Compound  Symmetry  Case  Theory  Remark  Result
single-layer MoS₂ with 2.9 adsorbed H atoms per nm²  -  reaction 1/2 H2(g) → H(surface), 1.40 nm² supercell  r2SCAN+rVV10  not checked against measurements; a rebuilt layer, which a real surface needn't reach  mean differential reaction energy over the range from zero to this coverage 1.09 eV; interval-averaged reaction energy (coverage from 1.4/nm² to the current coverage) 0.88 eV
the reaction Ir(MeCp)(cod)* → Ir(MeCp)* + cod* on Ir(111) precovered with 1.2 (MeCp) per nm²  -  1.61 nm² cell, cod: 1,5-cyclooctadiene  rev-vdW-DF2  this method missed its lab check on clean surfaces' barriers; a lower path, on which other bonds change too, may exist; DFT didn't follow the whole path  barrier height from the adsorbed reactant to the transition state 2.10 eV; E_a,app (from the gas-phase reactant) 0.96 eV
amorphous phase of In-Ga-Zn-O with 1:3:6 cation stoichiometry  -  Zn atom (bonded to 4 O; 2.43 Å from the defect) at an O vacancy (charge +2; the missing O was bonded to 1 Ga and 2 Zn; nearest metals Zn at 2.3 Å, Zn at 2.4 Å, Zn at 2.9 Å, Ga at 3.0 Å and Ga at 3.1 Å)  DFT (r2SCAN)  such values missed their lab check; a learned potential made the glass; includes a lasting rearrangement of the glass  ⁶⁷Zn quadrupolar coupling constant C_Q 37.5 MHz; electric field gradient asymmetry parameter 0.53
NNb  #187  vacancy-mediated Cd diffusion, occupying the N lattice site, associated with a missing N atom  PBEsol on r2SCAN geometries  the same calculation in r2SCAN missed its lab check; an upper bound; a structure wasn't relaxed in its final electronic state  diffusion activation energy at constant vacancy concentration 2.01 eV
one Ir atom filling a single Al vacancy 4.3 Å beneath the Al/Rh-terminated (110) facet of RhAl  -  -  r2SCAN+rVV10 on rescaled rev-vdW-DF2 geometries  the same calculation in rev-vdW-DF2 missed its lab check on pure metals  reaction energy ΔE for host + Ir(s) → Ir-substituted host + Al(s) 3.97 eV
MgO  Fm-3m  Ga on Mg's site next to Na on Mg's site, in its lowest form at each charge  DFT (r2SCAN)  the pair may not be bound; not checked against measurements  trap level E_t − E_v (−2/0) 5.27 eV; dε(0/-2)/dP, referenced to the VBM 55 meV/GPa; pressure dependence of the (0/-2) level depth below E_C, d(E_C − E_T)/dP 6 meV/GPa
(0001) surface of ruthenium with every fcc hollow occupied by one hydrogen atom  -  surface Ru atom (bonded to 2 H and 9 Ru, and to C of the adsorbate; 0.1 Å above the adsorbate-free surface's top heavy atom) beside intact adsorbed C2H2, surface concentration Γ = 0.99 nm⁻²  r2SCAN ΔSCF on r2SCAN+rVV10 geometries  at best metastable, as a reacted form is lower; a bond of the surface opens  Ru 3d5/2 BE (vs. E_F, one-point calibration to experiment) 279.99 eV; E_B(Ru 3d5/2) − E_B(substrate Ru 3d5/2) 0.00 eV; initial-state contribution to the Ru 3d5/2 core-level shift relative to the substrate peak -0.04 eV; final-state term of ΔE_B(Ru 3d5/2) relative to the substrate peak 0.04 eV
bilayer of WSiGeN4 (N-Ge-N-W-N-Si-N from the bottom) on WSi2N4 in AbBcBbA AcCbCcA stacking  -  site order bottom to top, uppercase = anion, coherently strained layers  DFT-LDA  not checked against measurements  energy above the AbBcBbA BaAcAaB stacking 63.74 meV per unit cell; interlayer spacing d (between the facing atomic planes) 3.554 Å; electrostatic potential jump from the vacuum below to the vacuum above 527.6 mV